First-principles data

formula, space group, system, theory, isotropic ¹⁷O hyperfine coupling a [MHz], axial ¹⁷O hyperfine coupling b (A∥ = a + 2b) [MHz], quadrupole coupling eQVzz/h of ¹⁷O [MHz], net spin on the atom (in its Voronoi cell) [electrons]
baddeleyite-type HfO2, -, "complex formed by Sc on the Hf site and Ta on the Hf site, charge -1, spin 1/2, about C1 symmetry, nucleus: O with 1 Hf at 2.01 Å, 1 Ta at 2.02 Å and 1 Sc at 2.15 Å, 2.02 Å from the atom with the most spin", PBEsol on HSE06 geometries, 4.83, -2.92, -1.34, 0.038
monoclinic ZrO2, -, "Co on the Zr site, charge -2, spin 3/2, about C1 symmetry, nucleus: O with 2 Zr at 1.97 to 2.09 Å and 1 Co at 2.06 Å, 2.06 Å from the atom with the most spin", DD-PBE0 on HSE06 geometries, -12.8, -2.38, 0.55, 0.043
α-Al2O3, R-3c, "Ca on Al's site next to Zr on Al's site, charge +2, spin 1, about C1 symmetry, nucleus: O with 3 Al at 1.87 to 1.94 Å, 1 O at 2.13 Å and 1 Ca at 2.14 Å, 2.13 Å from the atom with the most spin", PBEsol on HSE06 geometries, -22.3, -29.9, -5.06, 0.371